{"formula": "MoWGe2Si2", "sg": "Cmm2, no. 35", "case": "2 + 2 superlattice", "xc": "r2SCAN meta-GGA", "average distance between Mo and its 10 nearest neighbours [Å]": 2.660}